formula, functional, remark, result
glassy Ni₈₄Si₁₆, r2SCAN, a learned potential made the glass, density ρ 8.308 g/cm³; mean coordination 12.1; average bond length d_avg 2.458 angstrom; E_form -0.143 eV/atom
glassy B₁₈Co₆₂Ta₂₀, r2SCAN, a learned potential made the glass, density ρ 11.12 g/cm³; mean coordination 12.0; average bond length d_avg 2.504 angstrom; E_form -0.0515 eV/atom
La₀.₈₆Al₀.₁₄O₁.₅ glass, r2SCAN with HSE06's shift, a learned potential made the glass, calculated E_Tauc 4.98 eV; refractive index at 633 nm 2.048
amorphous In61Sn39 oxide, r2SCAN+rVV10, a learned potential made the glass, density ρ 6.852 g/cm³; modulus of elasticity 121 GPa; average coordination number of the cations 5.80; average bond length d_avg 2.125 angstrom; E_form -1.79 eV/atom
Zr₀.₉₁Hf₀.₀₉OxNy glass (N/(N+O) = 0.5), r2SCAN, a learned potential made the glass, DC dielectric constant 29.9
Si₀.₇Al₀.₁₅Sr₀.₁₅O₁.₇₇₅ glass, r2SCAN, a learned potential made the glass, DC dielectric constant 5.79
Ag₁₈S₈₂ glass, r2SCAN+rVV10, a learned potential made the glass, density ρ 3.311 g/cm³; modulus of elasticity 21.4 GPa; mean coordination 2.85; average bond length d_avg 2.334 angstrom; E_form 0.0861 eV/atom
As₂₇Se₉.₉Si₁₈Te₄₅.₁ glass, a learned potential, -, density ρ 4.520 g/cm³; total atomic number density 30.03 atoms/nm³; mean coordination number ⟨r⟩ 2.665
amorphous Hf54Y46 oxide, r2SCAN with HSE06's shift, a learned potential made the glass, calculated E_Tauc 5.47 eV; refractive index at 633 nm 2.041
Hf₀.₄₄Sc₀.₄₄Y₀.₁₂O₁.₇₂ glass, r2SCAN+rVV10, a learned potential made the glass, density ρ 6.686 g/cm³; modulus of elasticity 136 GPa; average coordination number of the cations 6.15; average bond length d_avg 2.133 angstrom; E_form -3.77 eV/atom
Hf₀.₅₄Zr₀.₄₆OxNy glass (N/(N+O) = 0.33), r2SCAN with HSE06's shift, a learned potential made the glass, calculated E_Tauc 3.49 eV; refractive index at 633 nm 2.406
Al₀.₈₂Sr₀.₁₃Zr₀.₀₅O₁.₄₆ glass, r2SCAN, a learned potential made the glass, DC dielectric constant 9.40
Ge₃₃Se₂₂Te₄₅ glass, r2SCAN+rVV10, a learned potential made the glass, density ρ 5.100 g/cm³; modulus of elasticity 21.8 GPa; mean coordination 2.69; average bond length d_avg 2.570 angstrom; E_form -0.0272 eV/atom
HfOxNy glass (N/(N+O) = 0.4), r2SCAN+rVV10, a learned potential made the glass, density ρ 10.14 g/cm³; modulus of elasticity 171 GPa; average coordination number of the cations 6.07; average bond length d_avg 2.136 angstrom; E_form -2.89 eV/atom
amorphous Ge16As9Si9Te66, r2SCAN+rVV10, a learned potential made the glass, density ρ 5.128 g/cm³; modulus of elasticity 20.4 GPa; mean coordination 2.61; average bond length d_avg 2.625 angstrom; E_form 0.0573 eV/atom
Al₀.₄Hf₀.₃₆Sr₀.₂₄O₁.₅₆ glass, r2SCAN+rVV10, a learned potential made the glass, density ρ 5.883 g/cm³; modulus of elasticity 107 GPa; average coordination number of the cations 5.62; average bond length d_avg 2.157 angstrom; E_form -3.45 eV/atom
amorphous Ge25As24Te51, r2SCAN with HSE06's shift, "a learned potential made the glass; this method failed a lab check: Tauc gap, between like materials", calculated E_Tauc 0.649 eV
Si₀.₆₅Ba₀.₂₃Na₀.₁₂O₁.₅₉ glass, r2SCAN with HSE06's shift, a learned potential made the glass, calculated E_Tauc 6.02 eV; refractive index at 633 nm 1.566
Ge₁₆Se₇₃Te₁₁ glass, r2SCAN, a learned potential made the glass, DC dielectric constant 9.79
amorphous Ti77Hf23 oxide, r2SCAN, a learned potential made the glass, DC dielectric constant 28.0
Al₀.₃₇Si₀.₃₇Zr₀.₁₅B₀.₁₁OxNy glass (N/(N+O) = 0.33), r2SCAN+rVV10, a learned potential made the glass, density ρ 3.289 g/cm³; modulus of elasticity 139 GPa; average coordination number of the cations 4.32; average bond length d_avg 1.816 angstrom; E_form -2.43 eV/atom
Zr₀.₉₃Lu₀.₀₇O₁.₉₆₅ glass, r2SCAN with HSE06's shift, a learned potential made the glass, calculated E_Tauc 5.04 eV; refractive index at 633 nm 2.214
Si₀.₆₄N₀.₁₈C₀.₁H₀.₀₈ glass (2.535 g/cm3), r2SCAN with HSE06's shift, a learned potential made the glass; this method failed a lab check: refractive index, refractive index at 633 nm 3.407
amorphous In72Zn19W9 oxide, r2SCAN+rVV10, a learned potential made the glass, density ρ 6.703 g/cm³; modulus of elasticity 99.6 GPa; average coordination number of the cations 5.35; average bond length d_avg 2.109 angstrom; E_form -1.81 eV/atom